Calculated properties

Within DFT-HSE06, K₂NiCoH₆ (space group P-3m1) (remark: doubtful: the run may have ended in a false, metastable or unconverged electronic or spin state) is found to have a density of states within about 0.2 eV of the Fermi energy of 0.168 states/eV per atom, a spin polarization near the Fermi level of -100 % and a largest on-site spin moment of 1.101 Bohr magnetons. Within DFT-HSE06, Mg2Zn3S4Se (space group I-4m2) is found to have a calculated direct gap Eg,dir of 3.595 eV.